Crystal	Symmetry	Method	Minimum optical phonon frequency ω_min at the Γ point (imaginary modes negative) [cm-1]	Reflectivity R(λ = 589 nm) [%]	Refractive index at 589 nm	Optical constant k at λ = 589 nm	Refractive index at 193 nm	Optical constant k at λ = 193 nm
rhombohedral Ga3Al2P4Sb	R3m, no. 160	DFT (PBEsol)	39.85	36.89	4.055	0.384	1.141	2.657